DFT results

PET-OMat-S (machine-learned potential) predicts that the La-Y-Al compound LaYAl2 (No. 225) (remark: without LO-TO splitting) has an ω_max(Γ) of 232 1/cm. MACE-MPA-0 (machine-learned potential) predicts that the Zn-Ga-In compound Zn2GaIn (No. 51) (remark: without LO-TO splitting) has an ω_max(Γ) of 141 1/cm. PET-OMat-S (machine-learned potential) predicts that the copper gallium germanide Cu8GaGe2 (No. 71) (remark: without LO-TO splitting) has an ω_max(Γ) of 243 1/cm. SevenNet-0 (machine-learned potential) gives the vanadium chromium ruthenium nitride V2CrRuN4 (No. 156) (remark: without LO-TO splitting) an ω_max(Γ) of 632 1/cm. MACE-MPA-0 (machine-learned potential) predicts that the Sc-Pt-Zn compound ScPt2Zn2 (No. 123) (remark: without LO-TO splitting) has an ω_max(Γ) of 217 1/cm. HSE06 hybrid DFT predicts that TiZnCd2 (P4/mmm) (remark: without LO-TO splitting) has an ω_max(Γ) of 227 1/cm. SevenNet-0 (machine-learned potential) predicts that SbGaCl6 (R-3) (remark: without LO-TO splitting) has an ω_max(Γ) of 290 1/cm. r2SCAN meta-GGA predicts that CaGdPTe (No. 160) (remark: without LO-TO splitting) has an ω_max(Γ) of 248 1/cm. HSE06 hybrid DFT gives the niobium boride NbB4 (No. 71) (remark: without LO-TO splitting) an ω_max(Γ) of 835 1/cm. MACE-MPA-0 (machine-learned potential) gives CsLuCl2Br2 (R3m) (remark: without LO-TO splitting) an ω_max(Γ) of 235 1/cm. HSE06 hybrid DFT gives the Y-Pd-Al compound YPd2Al3 (No. 191) (remark: without LO-TO splitting) an ω_max(Γ) of 444 1/cm. MACE-MPA-0 (machine-learned potential) gives Mn3Co5 (Pmm2) (remark: without LO-TO splitting) an ω_max(Γ) of 217 1/cm. PET-OMAD-S (machine-learned potential) gives RhInCu2 (Pmm2) (remark: without LO-TO splitting) an ω_max(Γ) of 242 1/cm. GGA-PBEsol gives In2PAs (No. 115) (remark: without LO-TO splitting) an ω_max(Γ) of 296 1/cm. GGA-PBEsol gives the Sc-Au-In compound ScAuIn5 (No. 123) (remark: without LO-TO splitting) an ω_max(Γ) of 165 1/cm. GGA-PBEsol gives the Th-Bi compound ThBi (No. 166) (ε_[0001] = +1%, uniaxial) (remark: without LO-TO splitting) an ω_max(Γ) of 131 1/cm.